When an In atom (bonded to 5 O at 2.09 to 2.15 Å) in low-density amorphous InGaZnO4 (5.53 g/cm³) (defect-free, quenched sample 3) is calculated with HSE06 on r²SCAN geometries (remark: such values missed their lab check, which had only other elements; a learned potential made the glass), the quadrupole coupling C_Q of ¹¹⁵In is 367 MHz.